fluorinated hexagonal wurtzite (P6_3mc) ZnO(10-10) with 11.9 F/nm², ligand transfer F* + In(CH3)3 → CH3* + InF(CH3)2, which hands CH3 to a top Zn atom (originally bonded to 4 F and 1 O), 1.34 nm² cell by RPBE//r2SCAN+rVV10 (remark: r2SCAN+rVV10 missed its lab check on barriers; a higher saddle may lie on the way; a more strongly bound state lies off this path; the barrier may be largely the molecule's release from another site; the surface is metastable, as it has a lower form) => overall activation energy with desorption included, taken as the largest climb from any state to a later one 0.71 eV
fluorinated (0001)-oriented alpha-phase Al2O3, fluorine areal density 15.3×10¹⁴ cm⁻², ligand transfer F* + TiCl4 → Cl* + TiFCl3, which hands Cl to a top Al atom (originally bonded to 3 O and 3 F; already with 2 Cl in place of as many F), 1.37 nm² cell by RPBE//r2SCAN+rVV10 (remark: r2SCAN+rVV10 missed its lab check on barriers; a higher saddle may lie on the way; a lower path may exist; a surface atom is also pulled from its site; the product has a lower form; the saddle may be that of another motion) => overall activation energy with desorption included, taken as the largest climb from any state to a later one 1.53 eV
W(110) clean surface, reaction F* + SiF3* → SiF4 (ligand's removal by a reducing agent's fragment; following SiF4 → SiF3* + F*; the grafted Si is bonded to three W of the surface), 1.13 nm² cell by rev-vdW-DF2//r2SCAN+rVV10 (remark: not checked against measurements; a higher saddle may lie on the way; the saddle covers only part of the step) => overall reaction barrier, maximum energy rise from any state to a subsequent state, including product desorption 1.04 eV
nitrogen ingress at the (111) face of molybdenum, the most weakly bound atom of an adsorbed layer of 9.7 N atoms/nm² (5 per cell), with the others left on the surface, from its most stable site up to 2.15 Å deep to that 2.15 to 4.3 Å deep by BEEF-vdW on rescaled rev-vdW-DF2 geometries (remark: not checked against measurements; the layer reconstructs the surface, and other reconstructions may be lower; metastable, as a structure with one of the layer's atoms under the surface lies lower; a whole plane shifted sideways, so it may depend on the slab's size; a lower minimum on the outer side makes the barrier from there higher; the saddle leads to a state with another adatom moved) => overall energy barrier without zero-point correction 1.11 eV